{"compound": "the aqueous cleavage of the Si-Si bond of Si(OH)-Si under the dimer of a nine-atom cage cut from Si(100) and capped with H (a cluster model of silicon) by HF2⁻", "system": "3 further explicit waters, etchant at 1 mol/L, associative path", "method": "ωB97M-V/SMD//B3LYP-D4", "remark": "this method missed its lab check", "relative Gibbs energy of the pre-reactive complex (25 °C, separated reactants as zero) [kJ mol⁻¹]": 23.0, "relative Gibbs free energy of TS1 (Si-F bond forming and 2 H transfers, 25 °C, separated reactants set to zero) [kJ mol⁻¹]": 48.0, "ΔG of the first intermediate (adduct) vs. separated reactants at 25 °C [kJ mol⁻¹]": 32.2, "Gibbs free energy of TS2 (Si–Si bond cleavage) relative to the separated reactants at 25 °C [kJ mol⁻¹]": 55.6, "relative Gibbs energy ΔG of INT2 (bond cleaved, incoming group bound to the central atom, 25 °C, separated reactants as zero) [kJ mol⁻¹]": 48.7, "ΔG‡ of TS3 (step with 3 H transfers) with respect to the separated reactants at 25 °C [kJ mol⁻¹]": 56.8}
{"compound": "InGaZnO4", "space_group": "P2/m", "system": "Ga_Zn–V_O center, ordered cation arrangement, at the O site with 2 Ga and 2 Zn nearest neighbours, mean distance 1.99 Å, net magnetization 1 μB in charge state +2 and 0 μB in charge state +1, metastable structure in charge state +2", "method": "HSE06 hybrid DFT", "remark": "one charge is never the lowest (negative U); the pair isn't bound at some charges", "(+/2+) CTL above the VBM [eV]": 1.63, "(+/2+) CTL below the CBM [eV]": 1.39}
{"compound": "gas-phase dissociative electron attachment e⁻ + BMe2(NSi2H6) → BMe2⁻ + NSi2H6", "method": "CCSD(T)//ωB97X-D3(BJ)", "remark": "not checked against measurements", "thermodynamic threshold (T = 0 K) [eV]": 5.67}
{"compound": "unsupported 4-cation-layer slab model of the rutile (P42/mnm) TiO2 (110) surface", "system": "pristine surface", "method": "r2SCAN+rVV10", "remark": "not checked against measurements; these methods wrongly put other TiO2 phases below rutile", "energy above the bulk P42/mnm rutile phase [meV per cation]": 248.9}
{"compound": "vacancy-compensated Ba-doped ZrO2 in the antipolar Pbca structure, 3.12% Ba on cation sites, 1.56% V_O on O sites", "system": "in-plane lattice fixed to the polar phase's (111) plane at -2% biaxial strain, most stable orientation of this phase, one Zr31BaO63 special quasirandom structure", "method": "r2SCAN+rVV10", "remark": "not checked against measurements", "smallest pseudocubic lattice constant [angstrom]": 5.009, "median of the three pseudocubic lattice parameters [angstrom]": 5.084, "longest cell edge in the pseudocubic setting [angstrom]": 5.244}
{"compound": "alpha-quartz SiO2", "space_group": "P3221", "system": "Al_Si–Li_i center, q = 0, point group C2", "method": "HSE06 at r2SCAN's lattice", "mean Al–O distance (defect Al to 4 O neighbours) [angstrom]": 1.734}
{"compound": "O interstitial in an amorphous In-Zn mixed oxide (In:Zn = 1:1 by moles of metal)", "system": "at a site where it rests at charge 0 as a peroxide ion, with O bonded to In at 2.19 Å, In at 2.23 Å, In at 2.30 Å, and O bonded to Zn at 1.99 Å, In at 2.27 Å, Fermi level at the conduction band minimum, against ½O2", "method": "HISS", "remark": "a learned potential made the glass; not checked against measurements, and a related check on crystals missed; one site in one model", "defect formation energy, q = 0 [eV]": 0.86}
{"compound": "alpha-NbPd3", "method": "PBEsol + Boltzmann transport", "remark": "the same calculation in r2SCAN missed its lab check", "ρ_ph along the a axis at 673 K [uOhm cm]": 25.1, "c-axis phonon-limited resistivity at 673 K [uOhm cm]": 42.4, "average electrical resistivity over crystal directions at 673 K, phonon scattering only [uOhm cm]": 29.0}
{"compound": "SiF3N(CH3)2(ads) → SiF2N(CH3)2(ads) + F(ads) on Si-terminated CoSi2(111)", "method": "harmonic transition-state theory on RPBE//rev-vdW-DF2", "remark": "the saddle is mainly another motion than the bond's breaking", "log10 of the reverse rate coefficient in s⁻¹ per surface site at 300 °C, for unit coverages of the reacting species": 1.0, "log10 of the reaction probability per gas-surface collision at 300 °C": -17.0}
{"compound": "fluorinated wurtzite ZnO(10-10), with 11.9 F per nm²", "system": "ligand transfer F* + SOCl2 → Cl* + SOFCl, which hands Cl to a top Zn atom (originally bonded to 4 F and 1 O), 1.34 nm² cell", "method": "transition-state theory on rev-vdW-DF2//r2SCAN+rVV10", "remark": "r2SCAN+rVV10 missed its lab check on barriers; the products lie above the transition state; the surface is metastable, as it has a lower form", "log10 of the reaction rate per free site (s⁻¹) from the gas at 1 Torr and 150 °C": -3.9, "log10 of the reaction rate per free site (s⁻¹) from the gas at 1 Torr and 250 °C": -3.1, "log10 of the reaction rate per free site (s⁻¹) from the gas at 1 Torr and 350 °C": -2.5, "log10 of the kinetic constant in s⁻¹ for the adsorbed molecule passing over the barrier at 150 °C": 5.2, "log10 of the kinetic constant in s⁻¹ for the adsorbed molecule passing over the barrier at 250 °C": 6.6, "log10 of the kinetic constant in s⁻¹ for the adsorbed molecule passing over the barrier at 350 °C": 7.5}
{"compound": "tetragonal (P42/nmc) Hf0.5Zr0.5O2 with In on 3.12% of the cation sites and Ta on 3.12% of the cation sites", "system": "stress-free, one quasi-random Hf15Zr15InTaO64 cell", "method": "HSE06 hybrid DFT", "remark": "not checked against measurements", "theoretical electronic band gap (counting any defect levels) [eV]": 5.6}
{"compound": "reaction Ru(Me-amd)2(CO)2(g) + 10 N2O(g) → Ru(s) + 6 CO2(g) + 4 HCN(g) + 7 H2(g) + 10 N2(g)", "system": "Me-amd: N,N'-dimethylacetamidinate", "method": "RPBE//rev-vdW-DF2", "remark": "this method missed its lab check, putting depositions too far uphill", "electronic energy of reaction [eV]": -17.88, "Gibbs reaction energy at 200 °C, all gases at 1 bar each [eV]": -30.46, "Gibbs reaction energy at 300 °C, all gases at 1 bar each [eV]": -32.63, "Gibbs reaction energy at 400 °C, all gases at 1 bar each [eV]": -34.83}
{"compound": "the aqueous cleavage of the Ge-Ge bond of Ge(GeH3)(SiH3)(OH)-GeH3 (a cluster model of SiGe) by water", "system": "3 further explicit waters, in pure water, direct path with no adduct", "method": "ωB97M-V/C-PCM//B3LYP-D4", "remark": "this method missed its lab check; ωB97M-V's barriers for Ge and SiGe are far above those from measured etch rates", "effective activation Gibbs energy at 25 °C (maximum rise above the lowest preceding minimum, reactants included) [kJ mol⁻¹]": 148.7, "lg(k/s⁻¹) per bond from Eyring theory in pure H2O at 25 °C": -13.3}
{"compound": "clean TiN(100)", "system": "O atom (bonded to Ti of the surface) of adsorbed atomic O, adsorption density 0.86 nm⁻²", "method": "r2SCAN ΔSCF on r2SCAN+rVV10 geometries", "remark": "its lab check passed, but had no case like this; a bond of the surface opens", "BE(O 1s) relative to the Fermi edge with single-line experimental calibration [eV]": 528.96}
{"compound": "a-Al2O3/a-SiO2 stack", "system": "Al atom (bonded to 4 O at 1.71 to 1.85 Å; 2.1 Å from the defect's centre; 0.5 Å into the amorphous Al2O3 from the interface) at an O vacancy (charge +2; 0.5 Å into the amorphous SiO2 from the interface) in a stack", "method": "HSE06 hybrid DFT", "remark": "one small model of the interface", "ground-state IAO charge of Al [e]": 1.40}
{"compound": "RuAl", "space_group": "Pm-3m", "system": "scandium on an aluminum site at an antiphase domain boundary lying on (112), 1/2[11-1] translation, with the structure then moved off ideal parallel to the fault plane", "method": "PBEsol on r2SCAN geometries", "remark": "not checked against measurements", "ΔE_seg (site adjacent to the fault plane, nearest position, negative = segregation favored) [eV]": -0.235}
{"compound": "gaseous ZrCl(OH)3", "system": "name: chlorotrihydroxozirconium", "method": "r2SCAN-D4//ωB97X-D3(BJ)", "remark": "not checked against measurements; the ion is at best metastable; a dipole-bound anion wouldn't show in this basis", "adiabatic EA [eV]": 0.07}
{"compound": "dissociative ionization of gas-phase SiHBr3 by electron impact to give SiHBr2⁺ + Br + 2e⁻", "method": "r2SCAN-D4//ωB97X-D3(BJ)", "remark": "not checked against measurements", "thermodynamic threshold (T = 0 K) [eV]": 11.54}
{"compound": "wurtzite BeO", "space_group": "P63mc", "system": "Si on Be's site, charge +2, no free-carrier scattering, 1e20 defects/cm³, averaged over directions", "method": "r2SCAN + T-matrix and Boltzmann transport", "remark": "this method missed its lab check on dopants that give free carriers; the defect's scattering is probably a little low", "lattice thermal conductivity at 300 K with defect scattering from force-constant changes only [W/(m K)]": 227}
{"compound": "gas-phase dissociation Co(CO)(NO)(SMe2) → Co(CO)(SMe2) + NO", "method": "r2SCAN-D4//ωB97X-D3(BJ)", "remark": "not checked against measurements", "ΔE_diss(0 K) [eV]": 2.50}
{"compound": "zinc-blende Si0.5Ge0.5", "system": "Tc_Si, ordered compound, not a random alloy, M_tot(q = 0) = 1 μB, M_tot(q = -1) = 0 μB", "method": "r2SCAN + one-dimensional multiphonon theory with HSE06 coupling", "remark": "other routes probably dominate; such values missed their lab check badly, and real capture can be far faster", "electron capture cross-section σ_n at 300 K via direct multiphonon emission, defect charge q = 0 before capture [cm²]": 1.6e-23}
{"compound": "β-Si3N4(0001) with 6.0 NH2 and 6.0 NH per nm²", "system": "etch step (*N)2ZrF2 + H2O(g) → (*N)ZrF2(OH) + *NH (H2O breaking the Zr-N back bond; once the site has reacted with 1 HF; Zr in place of the reacting Si atom; the site also has a dative bond to *NH; the site also has a dative bond to *NH2), 1.50 nm² cell", "method": "rev-vdW-DF2//r2SCAN+rVV10", "remark": "r2SCAN+rVV10 missed its lab check on barriers", "ΔE‡ relative to the adsorbed reactants [eV]": 1.33, "transition-state energy minus the sum of the isolated reactant energies [eV]": 0.74, "activation energy of the reverse reaction [eV]": 1.37}
{"compound": "clean (110) facet of Mo", "system": "reaction MoO2Br2 → MoO2Br* + Br* at a full inhibitor layer of (dimethylamino)trimethylsilane (bound by SiMe3(NMe2) → SiC5H14N* + ½ H2; 2.0 per nm²), less one molecule per cell,, A = 1.54 nm², P = 10 Pa", "method": "transition-state theory on r2SCAN+rVV10", "remark": "not checked against measurements; an upper limit; with estimated vibrations", "log10 of the reaction probability at 400 °C": 0.0}
{"compound": "SiCl(ads) on (Ni,Si)-terminated NiSi(111) with Cl preadsorbed at 3.5 nm⁻²", "system": "simulation cell of 1.16 nm² in the surface plane", "method": "rev-vdW-DF2", "net adsorbate charge (Bader partitioning of the electron density) [e]": 0.00, "adsorption-induced work function shift Δφ [eV]": 0.00, "maximum harmonic vibrational wavenumber of the adsorbate [1/cm]": 557}